Computed values

* SiH2I adsorbed on Si-terminated IrSi(011) (axes b < a < c) precovered with 19.1 Ir per nm², 1.57 nm² cell: rev-vdW-DF2 (remark: the surface itself rearranges; an adsorbed state may be short-lived) shortest Si–Ir bond length between adsorbate and surface 2.27 Å, shortest I–Ir bond length between adsorbate and surface 2.67 Å, longest Si-H bond length in the adsorbate 1.50 Å, Si–I bond length in the adsorbate 2.66 Å
* SiH₃ adsorbed at Ir(111) with 2.5 nm⁻² of pre-adsorbed Me-amd, 1.61 nm² cell, Me-amd: N,N'-dimethylacetamidinate: rev-vdW-DF2 (remark: a bond is so stretched that an adsorbate may be little more than its pieces) shortest Si–Ir bond length between adsorbate and surface 2.33 Å, shortest H–Ir bond length between adsorbate and surface 1.62 Å, Si–H bond length in the adsorbate 1.51 Å